DFT results

Cu self-diffusion in the plane of the Σ9 (221)[1-10] symmetric tilt GB of fcc Cu / r²SCAN (remark: this method missed its lab check) / activation energy including any defect formation (along [1-10]): 0.94 eV / activation energy including any defect formation (along [11-4]): 0.94 eV / activation energy in the easiest direction minus the bulk's: -1.03 eV
H-covered Si(111), reaction GaCl3(g) + H* → GaCl2* + HCl(g) (exchange with a surface group; the two bonds swap partners) at a surface Si atom, 1.15 nm² cell / transition-state theory on rev-vdW-DF2//r2SCAN+rVV10 (remark: not checked against measurements) / log10 of the rate of crossing the barrier in s⁻¹ (from the gas at 1 Torr, per free site, 400 °C): -3.3 / log10 of the rate of crossing the barrier in s⁻¹ (from the gas at 1 Torr, per free site, 600 °C): -2.0 / log10 of the rate of crossing the barrier in s⁻¹ (from the gas at 1 Torr, per free site, 800 °C): -1.1 / log10 of the rate of crossing the barrier in s⁻¹ (from the gas at 1 Torr, per free site, 1000 °C): -0.4 / log10 of the rate constant of crossing the barrier in s⁻¹ (from the adsorbed state, 400 °C): 3.9 / log10 of the rate constant of crossing the barrier in s⁻¹ (from the adsorbed state, 600 °C): 6.0
dissociative electron capture by gaseous CFClBr to give CFCl⁻ and atomic bromine / ωB97M-V//ωB97X-D3(BJ) (remark: not checked against measurements) / thermochemical threshold energy at 0 K: 0.74 eV
O vacancy in the vicinity of the a-InGaZnO4/a-SiO2 interface, depth in a-InGaZnO4 = 2.2 Å, relative to interface 1 / HSE (remark: one site in one model; one charge is only metastable; the glass itself may hold the carrier; a lower structure may be missing; this method missed its lab check) / transition level above valence band of amorphous InGaZnO4 (+2/+1): 3.27 eV
clean (001)-oriented C54 TiSi2 surface, Cl atom (bonded to Hf, and to Ti of the surface; one of 3 alike) of intact adsorbed HfCl4, θ = 0.64 nm⁻² / r2SCAN+rVV10 (remark: the thin slab distorts; the surface is metastable, as it has a lower form; partly dissociated, with a bond stretched by over 18%) / bond length Cl-Hf: 2.49 Å / bond length Cl-Ti (to the surface): 2.44 Å / height above the adsorbate-free surface's top heavy atom: 2.4 Å
alpha-quartz SiO2 (space group P3_221), defect pair of an O monovacancy and a Si monovacancy, total magnetic moment 1 μB for q = +1 and 0 μB for q = 0 / HISS (remark: one charge is never the lowest (negative U); such values missed their lab check) / emission width at 0 K (electron capture at charge +1): 0.77 eV
InGaZnO4 (space group P2/m), interstitial Ga, with its cations ordered, net spin 0 μB at charge +3 and 1 μB at charge +2, in a metastable form at charge +3 / r²SCAN (remark: the same atoms are lower as another defect; one charge is never the lowest (negative U); such energies were too low in their lab check) / vertical photoionization energy (electron release from charge +2): 1.05 eV / vertical emission energy if radiative (hole capture at charge +2): 0.74 eV
gas-phase reaction Si(CH3)3(N(CH3)2) + SiH3OH → Si(CH3)3(OSiH3) + HN(CH3)2, second reactant: a molecular model of a lone silanol, in its smallest model; surface modeled: silica / ωB97M-V//ωB97X-D3(BJ) (remark: not checked against measurements) / activation enthalpy at 298 K (from separated reactants, singlet path): 40.8 kJ/mol
NiAl(110) (clean surface), reacted XeF2 (split into Xe (with no bond to the surface) and 2 × F (on Al)), θ = 1.08 nm⁻² / r2SCAN on r2SCAN+rVV10 geometries (remark: other products may be lower) / work function with the adsorbate: 4.84 eV
HfO2 (polar orthorhombic, No. 29) doped with La and Mo on 6.25% and 3.12% of the cation sites respectively, σ = 0, Hf29La2MoO64 SQS (one configuration), monodomain, direction 1 = longest axis, direction 3 = +P defined from the fluorite structure / r2SCAN+rVV10 (remark: not checked against measurements) / elastic constant C11: 341 GPa / elastic constant C22: 386 GPa / elastic constant C33: 374 GPa / elastic constant C23: 129 GPa / elastic constant C13: 104 GPa / elastic constant C12: 136 GPa
2-atom W cluster on W(110), with half a layer of O in threefold hollows (2×1), best structure found, including reacted configurations / r2SCAN+rVV10 (remark: this method missed its lab check; it reacts with the surface, and a lower structure may well be missing) / binding energy per atom against isolated adatoms (positive if bound): 0.84 eV / energy per atom relative to the bulk metal: 1.69 eV / binding energy per atom against free atoms (positive if bound): 6.66 eV
AlN(0001) with 75% of the surface Al atoms bearing NH2 and 25% bearing NH3, reaction BuPO3H2 → PC4H10O3* + H* (BuPO3H2 = butylphosphonic acid), 1.00 nm² surface unit cell / r2SCAN+rVV10 (remark: the polar slab has an unscreened field) / length of the new H-N bond in the product: 1.04 Å
CuI + Si2H6 → Cu(SiH3) + SiH3I (silylation, gas phase) / r2SCAN-D4//ωB97X-D3(BJ) (remark: not checked against measurements; the saddle lies below the separated products) / activation enthalpy at 298 K (from separated reactants, singlet path): -51.1 kJ/mol
vacuum-separated HfO2 (100) slab containing 2 cation planes and constructed from the non-centrosymmetric orthorhombic structure (space group Pca2_1), c as the polar axis, 2 O removed from each side per 25 Å² cell, 2 F added for every O removed / HSE06 on r2SCAN+rVV10 geometries (remark: this method missed its lab check; the k-mesh can miss a band edge) / ionisation energy (from the bulk band edge, mean of both faces): 10.58 eV
Mo(C6H6)2 on O/Mo(110) at an O precoverage of 11.4 atoms/nm², 1.75 nm² surface supercell / r2SCAN+rVV10//rev-vdW-DF2 (remark: the same calculation in rev-vdW-DF2 missed its lab check on clean surfaces; includes a transfer of charge that depends on the cell, and is probably overstated; the layer has a lower arrangement that the search missed) / adsorption energy (negative if bound): -2.13 eV
amorphous In-Ga-Zn oxide (In:Ga:Zn = 3:1:1), O atom (bonded to 3 In; 3.98 Å from the defect) at an O vacancy holding one H (charge -1; as H on metal; the missing O was bonded to 2 In and 1 Ga; nearest metals Ga at 1.9 Å, In at 2.2 Å, In at 2.5 Å, In at 3.5 Å and In at 3.7 Å) / HSE06 on r2SCAN geometries (remark: such values missed their lab check; a learned potential made the glass; it may ionize in a larger cell; metals trap two of the electrons, and in HSE06 such forms are almost never as stable as charge +1) / quadrupole coupling C_Q of ¹⁷O: -2.83 MHz
aqueous Ga-N scission with Cl⁻ as the etching species (Ga(OH)2(H2O)-NHGa(OH)2(H2O) cluster for GaN), 3 additional explicit H₂O, etchant at 1 mol L⁻¹, path starting with binding of the new group at the metal center / ωB97M-V/SMD//B3LYP-D4 (remark: this method missed its lab check; includes the metal's uptake of water; the metal may hold too few waters; forms with a further bridge, which can be much lower, were left out) / Gibbs energy of the reactant complex relative to the separated reactants (25 °C): 2.0 kJ/mol / Gibbs energy of the intermediate relative to the separated reactants (with the bond whole and a new group other than water on the metal, 25 °C): -10.9 kJ/mol / Gibbs energy of the second transition state relative to the separated reactants (Ga-N breaks, 25 °C): 42.4 kJ/mol / Gibbs energy of the product complex relative to the separated reactants (25 °C): -24.4 kJ/mol
O vacancy in the vicinity of the a-InGaZnO4/a-Al2O3 interface, site with 1 Ga and 2 In neighbors in amorphous InGaZnO4, 1.5 Å away from interface 1 / HSE (remark: one site in one model) / net spin moment (charge state +2): 0.00 μB / shortest distance across the vacancy, In-In (charge state +2): 3.97 Å
Cu7Cd4As (space group Pnnm), at the r2SCAN equilibrium geometry, lattice constants ordered c < a < b / LAK / ballistic conductance per area (across the (001) plane): 0.421 ×10¹⁵ S/m² / ballistic conductance per area (across the (100) plane): 0.391 ×10¹⁵ S/m² / ballistic conductance per area (across the (010) plane): 0.439 ×10¹⁵ S/m² / ballistic conductance per area (across the (110) plane): 0.413 ×10¹⁵ S/m² / ballistic conductance per area (across the (101) plane): 0.405 ×10¹⁵ S/m² / ballistic conductance per area (across the (011) plane): 0.431 ×10¹⁵ S/m²
gas-phase reaction PtF5 → PtF4 + F / ωB97M-V//PBE0-D3(BJ) (remark: not checked against measurements; unsure, as CCSD(T) disagrees; spin-orbit coupling is treated only roughly) / reaction enthalpy at 298 K: 125.5 kJ/mol
an adlayer of NH2 on Mo/N-terminated β-Mo2N(001), 1.08 nm² cell / r2SCAN+rVV10//rev-vdW-DF2 (remark: not checked against measurements) / mean formation energy per adsorbate (10.2 per nm², against NH3(g) and H2(g)): -0.90 eV / mean formation energy per adsorbate (11.1 per nm², against NH3(g) and H2(g)): -0.81 eV / mean formation energy per adsorbate (12.0 per nm², against NH3(g) and H2(g)): -0.69 eV
Al(CH3)2Cl(ads) → Al(CH3)Cl(ads) + CH3(ads) on Rh(111) / rev-vdW-DF2 (remark: this method missed its lab check; it probably has a faster way to split) / activation barrier from the adsorbed reactant: 0.02 eV / energy of the transition state relative to the gas-phase reactant: -1.95 eV
O vacancy in the vicinity of the a-In3GaZn2O8/a-HfO2 interface, 6.3 Å into the amorphous In3GaZn2O8 from interface 2, total charge +1, reaction: H in the O vacancy → the vacancy + H on a nearby anion / HISS + transition-state theory with a kT/h prefactor (remark: one path at one site in one model; may include a change elsewhere in the stack; not checked against measurements) / log10 of the zero-point-corrected forward rate per second (at 125 °C): -8.5 / log10 of the zero-point-corrected forward rate per second (at 400 °C): 0.5
Ne–Pb pair (neutral atoms, isolated), lowest unrestricted SCF solution located / scalar-relativistic Hartree-Fock (remark: unlike r2SCAN's) / net number of unpaired spins (0.25 Å apart): 4
gas-phase dissociative electron attachment e⁻ + RhCp(CO)(CNMe) → Rh(CO)(CNMe) + Cp⁻, CNMe: methyl isocyanide / ωB97M-V//ωB97X-D3(BJ) (remark: not checked against measurements) / thermochemical threshold energy at 0 K: 1.60 eV
a-InGaO (In:Ga = 1:1), O atom (neighbours Ga at 1.85 Å (which has 6 O), Ga at 1.96 Å (5 O), In at 2.01 Å (5 O); 2.88 Å from the defect) at an O vacancy holding one H (charge -1; as H on metal; the missing O was bonded to 1 In and 2 Ga; nearest metals Ga at 1.9 Å, Ga at 2.1 Å, In at 2.2 Å, In at 3.5 Å and Ga at 3.7 Å) / LAK ΔSCF on r2SCAN geometries (remark: not checked against measurements; a learned potential made the glass; metals trap two of the electrons, and in HSE06 such forms are almost never as stable as charge +1; without the cell's charged background, about 0.2 eV higher per unit of positive charge) / core-level O 1s binding-energy shift (relative to its element's mean in the defect-free film): -0.36 eV
gaseous Hf(NMe2)2(OMe), name: bis(dimethylamido)(methoxo)hafnium / ωB97M-V//ωB97X-D3(BJ) (remark: not checked against measurements) / vertical ionization energy: 5.69 eV / adiabatic ionization energy: 5.45 eV / vertical electron affinity: 0.09 eV / adiabatic electron affinity: 0.20 eV / anion vertical detachment energy: 0.34 eV
Zn-substituted Pbca ZrO2 (antipolar orthorhombic), Zn/(all cations) = 6.25%, compensating O vacancy site fraction = 3.12%, fully relaxed, single Zr30Zn2O62 SQS / r2SCAN+rVV10 / volume per cation site: 33.59 Å³
t-KNbO3(001) (space group P4mm) between Rh-terminated RhAl(001) electrodes in short circuit, 17 cation planes thick, ending in NbO2, CsCl-type RhAl strained to fit the film, abrupt single-domain model, at the interface that the polarization points away from / r2SCAN+rVV10 (remark: not checked against measurements; the electrode is strained by up to 5.6%) / distance from the film's outermost cations to the electrode's first plane: 2.19 Å / buckling of the electrode's first plane: 0.00 Å / Bader charge of the nearer half of the electrode: 0.19 e/nm² / mean Bader charge of the film's outermost O: -1.18 e / greatest height of the film's O beyond its outermost cations: 0.07 Å
gaseous InMe2(NCO), name: (isocyanato)dimethylindium / ωB97M-V//ωB97X-D3(BJ) / change in the cation's energy on relaxing from the neutral's geometry: -0.66 eV
wurtzite GaN (space group P63mc), vacancy of Ga next to interstitial H, charge 0, spin 1, about Cs symmetry, nucleus: N with 3 Ga at 1.88 to 1.89 Å, 3.41 Å from the atom with the most spin / DD-PBE0 on HSE06 geometries / isotropic ¹⁴N hyperfine coupling a: 9.40 MHz / axial ¹⁴N hyperfine coupling b (A∥ = a + 2b): 3.66 MHz / quadrupole coupling eQVzz/h of ¹⁴N: -0.77 MHz / net spin on the atom (in its Voronoi cell): 0.156 electrons
gaseous SiH2(NEt2), name: (diethylamido)dihydridosilicon / r2SCAN-D4//ωB97X-D3(BJ) (remark: not checked against measurements) / vertical ionization energy: 6.88 eV / adiabatic ionization energy: 6.25 eV / vertical electron affinity: 0.23 eV / adiabatic electron affinity: 0.97 eV / anion vertical detachment energy: 1.77 eV